ordered Sc<sub>0.25</sub>Al<sub>0.75</sub>N [R3m], -2.25% biaxial strain in the (11-20) plane by PBEsol (remark: doubtful) → hole mass (harmonic mean over directions) 1.074 m_e
MnCr2TiSe6 [R3] by r2SCAN (remark: doubtful: the gap is so narrow that the bands may be inverted) → hole mass (harmonic mean over directions) 0.332 m_e
HfSnO<sub>4</sub> [P-4m2], at 12 GPa by PBEsol → hole mass (harmonic mean over directions) 1.412 m_e
C<sub>6</sub>H<sub>10</sub>INO<sub>2</sub> [P-1], at 2 GPa by HSE06+D3(BJ) (remark: doubtful) → hole mass (harmonic mean over directions) 2.701 m_e
Na<sub>2</sub>ThSb<sub>2</sub> [P-3m1], +0.75% shear strain between [1-100] and [11-20] by r2SCAN (remark: doubtful) → hole mass (harmonic mean over directions) 0.414 m_e
K<sub>2</sub>TlPO<sub>4</sub> [Imm2], -1.5% biaxial strain in the (001) plane by r2SCAN (remark: doubtful) → hole mass (harmonic mean over directions) 1.270 m_e
Al<sub>2</sub>In<sub>4</sub>SbPAs<sub>4</sub> [Cm] by r2SCAN+rVV10 → hole mass (harmonic mean over directions) 0.154 m_e
ordered Sr<sub>0.8</sub>Ca<sub>0.2</sub>Te [R-3m], on the lattice of Ba4CaTe5 by PBEsol → hole mass (harmonic mean over directions) 0.352 m_e
Kr (krypton) [Fm-3m], +1% biaxial strain in the (111) plane by r2SCAN+D3(BJ) (remark: doubtful) → hole mass (harmonic mean over directions) 2.194 m_e
GeSi5 [P-3m1], -2% uniaxial strain along [0001] by r2SCAN → hole mass (harmonic mean over directions) 0.213 m_e, energy relative to the unstrained cell 5.030 meV/atom, uniaxial stress, positive in tension -3.875 GPa
BeZn<sub>3</sub>S<sub>3</sub>Se [P3m1] by LDA → hole mass (harmonic mean over directions) 0.437 m_e
HgB<sub>2</sub>GeO<sub>6</sub> [R-3], -2.25% biaxial strain in the (11-20) plane by PBEsol → hole mass (harmonic mean over directions) 1.738 m_e, energy relative to the unstrained cell 8.434 meV/atom, mean in-plane stress, positive in tension -6.129 GPa